Simulation summary

SrTeO3 (space group P21/m); DFT (r2SCAN); modulus of rigidity 22 GPa; Young's modulus 59 GPa
Ni2N (space group P4/mmm); DFT (r2SCAN); modulus of rigidity 85 GPa; Young's modulus 229 GPa
Mn9Co4Ga11 (space group C2/m); DFT (r2SCAN); modulus of rigidity 48 GPa; Young's modulus 126 GPa
Ni$_{2}$FeSbO$_{6}$ (space group R3); r²SCAN+U; modulus of rigidity 93 GPa; Young's modulus 241 GPa
Sb$_{3}$O$_{4}$F (space group P2$_{1}$/c); DFT (r2SCAN); modulus of rigidity 17 GPa; Young's modulus 42 GPa
La-Co-Ga compound LaCo$_{2}$Ga$_{5}$ (space group Immm); DFT (r2SCAN); modulus of rigidity 50 GPa; Young's modulus 127 GPa
double perovskite Ba2ScNbO6 (space group Fm-3m); DFT (r2SCAN); modulus of rigidity 101 GPa; Young's modulus 250 GPa
C15 CaNi$_{2}$ (space group Fd$\bar{3}$m); DFT (r2SCAN); modulus of rigidity 45 GPa; Young's modulus 117 GPa
Zn$_{2}$(BO$_{3}$)(OH) (space group P2$_{1}$); DFT (r2SCAN); modulus of rigidity 22 GPa; Young's modulus 54 GPa
Gd-Ni-Ga compound Gd$_{3}$Ni$_{6}$Ga$_{2}$ (space group Im$\bar{3}$m); DFT (r2SCAN); modulus of rigidity 55 GPa; Young's modulus 141 GPa
HgGa2O4 (space group Fd-3m); DFT (r2SCAN); modulus of rigidity 50 GPa; Young's modulus 137 GPa
hafnium nickel arsenide (Hf$_{3}$Ni$_{4}$As$_{4}$) (space group Pm); DFT (r2SCAN); modulus of rigidity 70 GPa; Young's modulus 183 GPa
TaCo4Al3 (space group I4/mmm); DFT (r2SCAN); modulus of rigidity 119 GPa; Young's modulus 297 GPa
Lu-Co-Ru compound Lu$_{2}$Co$_{3}$Ru (space group R$\bar{3}$m), spin-restricted; DFT (r2SCAN); modulus of rigidity 56.3 GPa; Young's modulus 152 GPa
zinc indium tin oxide (ZnIn$_{2}$SnO$_{6}$) (space group R3); r²SCAN+rVV10; modulus of rigidity 64 GPa; Young's modulus 171 GPa
hexagonal TiB$_{2}$; DFT (r2SCAN); modulus of rigidity 266.5 GPa; Young's modulus 596 GPa [expt.: shear modulus = 263 GPa, Young's modulus = 540 GPa (C32 hexagonal)]
cadmium gallium telluride (Cd$_{3}$Ga$_{2}$Te$_{6}$) (space group C2); DFT (r2SCAN); modulus of rigidity 14.7 GPa; Young's modulus 38 GPa
D022 TaPd3 (space group I4/mmm); DFT (r2SCAN); modulus of rigidity 92 GPa; Young's modulus 245 GPa
Ba3SiO5 (space group I4/mcm); DFT (r2SCAN); modulus of rigidity 40 GPa; Young's modulus 103 GPa
lithium iron aluminum hydride (LiFeAlH$_{6}$) (space group P6$_{3}$); DFT (r2SCAN); modulus of rigidity 31 GPa; Young's modulus 76 GPa
LaAsSe3 (space group Pna21); DFT (r2SCAN); modulus of rigidity 18 GPa; Young's modulus 47 GPa
mercury zinc telluride (HgZn$_{2}$Te$_{3}$) (space group Cc); r²SCAN+rVV10; modulus of rigidity 21 GPa; Young's modulus 54 GPa
CsAlS2 (space group C2/c); DFT (r2SCAN); modulus of rigidity 9 GPa; Young's modulus 22 GPa
ordered Zr$_{0.25}$Ti$_{0.75}$N (space group Cmmm); DFT (PBEsol); modulus of rigidity 183 GPa; Young's modulus 453 GPa
CuAl$_{3}$As$_{2}$Se$_{2}$ (space group P$\bar{4}$m2); DFT (r2SCAN); modulus of rigidity 37 GPa; Young's modulus 95 GPa
Cu2MnI4 (space group I-42m); r²SCAN+U; modulus of rigidity 10 GPa; Young's modulus 26 GPa
Ta3GaC2 (space group P63/mmc); DFT (r2SCAN); modulus of rigidity 160 GPa; Young's modulus 394 GPa
K$_{2}$S$_{2}$O$_{6}$ (space group P321); DFT (r2SCAN); modulus of rigidity 10 GPa; Young's modulus 25 GPa
copper chromium oxide (Cu$_{6}$CrO$_{8}$) (space group Fm$\bar{3}$m); r²SCAN+U; modulus of rigidity 46 GPa; Young's modulus 126 GPa
rhodium gallium arsenide (Rh$_{5}$Ga$_{2}$As) (space group Pbam); DFT (r2SCAN); modulus of rigidity 75 GPa; Young's modulus 199 GPa
L11 PtCu (space group R-3m); DFT (r2SCAN); modulus of rigidity 82 GPa; Young's modulus 218 GPa
yttrium silver telluride (YAgTe$_{2}$) (space group P$\bar{4}$2$_{1}$m); r²SCAN+rVV10; modulus of rigidity 23 GPa; Young's modulus 59 GPa